DFT results

Within HSE06 on r2SCAN geometries, an O atom (bonded to 1 In and 2 Ga; 2.92 Å from the defect) at an O vacancy holding two H (charge +2; as one H on metal and a hydroxyl; the missing O was bonded to 1 In, 1 Ga and 1 Zn; nearest metals In at 2.0 Å, Ga at 2.0 Å, Zn at 2.5 Å, Zn at 2.9 Å and Ga at 2.9 Å) in amorphous InGaZnO<sub>4</sub> generated with a cooling rate of 3 K/ps (remark: such values missed their lab check; a learned potential made the glass) is found to have a quadrupole coupling C_Q of ¹⁷O of 5.21 MHz.